Computed values

formula  symmetry  method  result
Cu1 Si1  Immm, orthorhombic  DFT (r2SCAN)  unscreened plasma frequency 6.6 eV; Fermi-surface rms of the electron group velocity 0.97 ×10⁶ m/s; logarithmic average phonon frequency ω_log 21 meV; α²F(ω)/ω-weighted RMS phonon energy 28 meV; λ⟨ω²⟩ 240 meV²; phonon energy at which the cumulative electron-phonon coupling λ(ω) reaches half its total 19 meV
Ce1 Rh3  Pm-3m, cubic  DFT (r2SCAN)  unscreened plasma frequency 5.5 eV; Fermi-surface rms of the electron group velocity 0.49 ×10⁶ m/s; logarithmic average phonon frequency ω_log 14 meV; α²F(ω)/ω-weighted RMS phonon energy 16 meV; λ⟨ω²⟩ 78 meV²; phonon energy at which the cumulative electron-phonon coupling λ(ω) reaches half its total 15 meV
Ge1 La1  Cmcm, orthorhombic  DFT (r2SCAN)  unscreened plasma frequency 3.0 eV; Fermi-surface rms of the electron group velocity 0.38 ×10⁶ m/s; density of states at the Fermi level for both spins 0.62 per eV per atom; electron–phonon coupling constant λ 0.48; λ_tr 0.50; phonon energy ħω where cumulative λ_tr(ω) reaches λ_tr/2 13 meV
BaAu2  P6/mmm  PBEsol with spin–orbit coupling  unscreened plasma frequency 4.2 eV; Fermi-surface rms of the electron group velocity 0.73 ×10⁶ m/s; logarithmic average phonon frequency ω_log 6.1 meV; α²F(ω)/ω-weighted RMS phonon energy 7.7 meV; λ⟨ω²⟩ 18 meV²; phonon energy at which the cumulative electron-phonon coupling λ(ω) reaches half its total 5.6 meV
C1 N1 Zr2  P4/mmm, tetragonal  DFT (r2SCAN)  unscreened plasma frequency 6.2 eV; Fermi-surface rms of the electron group velocity 0.89 ×10⁶ m/s; density of states at the Fermi level for both spins 0.23 per eV per atom; electron–phonon coupling constant λ 0.49; λ_tr 0.60; phonon energy ħω where cumulative λ_tr(ω) reaches λ_tr/2 32 meV
Ga2 Ru1 Sc4 Zn1  R-3m, rhombohedral  DFT (r2SCAN)  unscreened plasma frequency 2.9 eV; Fermi-surface rms of the electron group velocity 0.37 ×10⁶ m/s; logarithmic average phonon frequency ω_log 16 meV; α²F(ω)/ω-weighted RMS phonon energy 20 meV; λ⟨ω²⟩ 99 meV²; phonon energy at which the cumulative electron-phonon coupling λ(ω) reaches half its total 15 meV
YNi2Cu3  P6/mmm  DFT (r2SCAN)  Drude plasma frequency in the a direction 4.0 eV; c-axis plasma frequency 4.4 eV
WMo  Cmmm  PBEsol with spin–orbit coupling  Drude plasma frequency in the a direction 7.8 eV; plasma frequency along the b axis 7.8 eV; c-axis plasma frequency 7.7 eV
D023 TiAl3  -  DFT (r2SCAN)  unscreened plasma frequency 4.0 eV; Fermi-surface rms of the electron group velocity 0.54 ×10⁶ m/s; logarithmic average phonon frequency ω_log 31 meV; α²F(ω)/ω-weighted RMS phonon energy 34 meV; λ⟨ω²⟩ 180 meV²; phonon energy at which the cumulative electron-phonon coupling λ(ω) reaches half its total 32 meV